Compound & Space group & System & Theory & Result \\
\hline
LiAg3 & I4/mmm, No. 139 & - & r2SCAN & average volume per atom 16.6 Å^3/atom \\
Zr3Ni4As4 & Immm & spin-orbit: if heavy & linear response in r²SCAN & λ_e-ph 0.34 \\
LaOsGe3 & I4mm, No. 107 & (105) surface plane & r2SCAN & surface energy γ 1.34 J/m2 \\
CuZn2GaTe4 & I-42m, No. 121 & - & HSEsol, of the electrons alone, at long wavelengths & birefringence 0.007; RI 2.903 \\
In5SnSb3Te & C2221 & (510) surface & r²SCAN+rVV10 & surface energy γ 0.54 J/m2 \\
TbCoB & P4/nmm, No. 129 & - & r2SCAN & G-modulus 65 GPa; Young's modulus (Y) 157 GPa \\
Ti3Ta2C4 & C2/m & - & the Boltzmann equation for a metal (r²SCAN, scaled by Ziman's formula, with PBEsol's spin-orbit correction) & ρ_ph(77 K) from Ziman's formula (r2SCAN, with any SOC correction) 3.23 μΩ·cm \\
Ag2CdSnTe3S & Cm & - & HSE06 & computed E_g (direct) 0.66 eV \\
Fe4Ni5 & P4/mmm & - & r2SCAN & maximum atomic magnetic moment μ_max 3.04 μ_B; net magnetization 1.77 T; absolute value of the spin polarization at E_F 45 %; FM stabilisation energy against the most favourable competing order 105 meV per magnetic atom \\
BaLa2Sc2O7 & P4_2/mnm, No. 136 & - & r2SCAN & mass per unit volume 5.85 g cm⁻³; E_hull (compound itself excluded from the hull) -25 meV atom⁻¹; atomization energy per atom 6.84 eV atom⁻¹ \\
YMnIr & Imma & - & r2SCAN & G-modulus 57 GPa; Young's modulus (Y) 149 GPa \\
Ta2NbC2 & C2/c, No. 15 & (11-1) surface plane & r2SCAN & surface energy γ 2.60 J/m2 \\
Cd(H2PO2)2 & C2/c, No. 15 & - & r²SCAN+D4 & incompressibility 24 GPa \\
antiperovskite Ho3InN & - & (100) surface plane & r2SCAN & surface energy γ 1.23 J/m2 \\
NbWB & Cmcm, No. 63 & - & r2SCAN & mass per unit volume 12.34 g cm⁻³; E_hull (compound itself excluded from the hull) 19 meV atom⁻¹; atomization energy per atom 7.41 eV atom⁻¹; density of states at the Fermi energy 0.30 per eV per atom \\
CaTi2O5 & Pmmn, No. 59 & temperature: 300, mass of: Ca, mass: 207.2 & Boltzmann equation in r²SCAN, with Ca's mass set to 207.2 & average lattice thermal conductivity at room temperature (BTE, r2SCAN) with the atomic mass of one element changed 4.47 W/(m·K); largest eigenvalue of κ_lat (r2SCAN, phonon BTE, T = 300 K, one element's mass altered) 6.23 W/(m·K); lattice thermal conductivity along the least conductive direction at room temperature (BTE, r2SCAN, one element's atomic mass modified) 3.53 W/(m·K); r2SCAN-BTE phonon thermal conductivity anisotropy factor (highest/lowest direction) at room temperature after changing the atomic mass of one element 1.77; isotopically pure average lattice thermal conductivity at room temperature (r2SCAN, BTE, one element's mass changed) 4.51 W/(m·K); mean relative phonon linewidth at room temperature (BTE, r2SCAN, one element's mass changed) 2.43 % \\